DFT results

gas-phase oxidative addition Rh(EtCp) + CH4 → RhH(EtCp)(CH3); ωB97X-D3(BJ); Rh Hirshfeld charge (first reactant): 0.23 e; C–H interatomic distance for the bond undergoing reaction in the second reactant: 1.10 angstrom; Mayer bond order of the second reactant's reacting carbon–hydrogen bond: 1.00; Hirshfeld charge of the carbon atom in the second reactant: -0.17 e
gas-phase oxidative addition Rh(MeCp) + SiH4 → RhH(MeCp)(SiH3); ωB97X-D3(BJ); Rh Hirshfeld charge (first reactant): 0.23 e; Si–H interatomic distance for the bond undergoing reaction in the second reactant: 1.48 angstrom; Mayer bond order of the second reactant's reacting silicon–hydrogen bond: 0.96; Hirshfeld charge of the silicon atom in the second reactant: 0.29 e